Computed values

When LiMnO2 (orthorhombic, Pmmn) at ambient pressure is measured, the density is 4.2 g/cm³. We ran PBE on LiMnO2 [P2/c] (at 6 GPa) and found that its lattice parameter a is 2.780 angstrom, its b-axis length is 5.659 angstrom, its c-axis lattice parameter is 5.307 angstrom, its mass per unit volume is 4.386 g/cm^3, its mean NN distance is 1.935 angstrom and its shortest Li nearest-neighbour distance is 2.011 angstrom.
When Hf2CoNi2Si4 [Imm2] (at 3 GPa) is calculated with PBE, the lattice parameter a is 3.865 angstrom, the b-axis length is 6.474 angstrom, the c-axis lattice parameter is 10.93 angstrom, the mass per unit volume is 7.837 g/cm^3, the mean NN distance is 2.394 angstrom and the shortest Ni nearest-neighbour distance is 2.348 angstrom.